{"compound": "beta-Si3N4", "space_group": "P63/m", "system": "Bi on Si's site, charge 0, spin 1/2, about Cs symmetry, nucleus: Bi with 4 N at 2.09 to 2.11 Å, part of the defect, 2.11 Å from the atom with the most spin", "method": "hybrid DFT (HSE06)", "remark": "this charge is never the stable one; the isotropic part lacks core polarization", "principal ²⁰⁹Bi hyperfine value (smallest in size) [MHz]": 24802, "principal ²⁰⁹Bi hyperfine value (middle in size) [MHz]": 24882, "principal ²⁰⁹Bi hyperfine value (largest in size) [MHz]": 24954}